According to PET-MAD-S 1.6+D3(BJ) (machine-learned potential), scandium vanadate (ScVO4) (P2/c, monoclinic) (-1.6% strain applied along the [010] axis) has an energy relative to the unstrained cell of 1.184 meV/atom and a uniaxial stress, positive in tension of -2.416 GPa. According to r2SCAN0, Na3ScO3 (sodium scandium oxide) (Pm-3m, cubic) has a computed smallest direct gap of 4.623 eV. At the WC level, intermetallic Ta5Rh (P4/mmm, tetragonal) ((001) biaxial strain, ε = +2%) shows a computed band gap of 0.00 eV. At the r2SCAN+SOC level, MgPb3Sn2S6 (magnesium lead tin sulfide) (P3m1, trigonal) shows a computed band gap of 0.00 eV. At the DFT-HSE06 level, ZnCd3As8 (P-3m1) shows a density of states within about 0.4 eV of the Fermi level of 0.307 states/eV per atom, a highest zone-centre vibration of the computed cell of 217.0 cm⁻¹ and an energy of mixing from CdAs2 and ZnAs2 in the P-3m1 structure of 8.767 meV/atom. According to B1WC, Cd2SSe4TeZn4 (P1, triclinic) has a computed band gap of 2.03 eV. At the DFT (LDA) level, Al2In2N3P (Cm, monoclinic) shows a volume of 14.8 Å³ per atom. At the DFT-r2SCAN level, intermetallic Mo3CuAl2 (Pm, monoclinic) (lattice parameters set to Ti3CuAl2 values) shows a density of states within about 0.2 eV of the Fermi level of 0.701 states/eV per atom, a Drude plasma energy (mean over directions) of 2.899 eV and a resistivity times mean free path, ρλ (mean over directions) of 17.04 10⁻¹⁶ Ω m².